Computed values

diamond-cubic Ge (space group Fd-3m) | GGA-PBE | energy relative to the lonsdaleite phase -16.60 meV per atom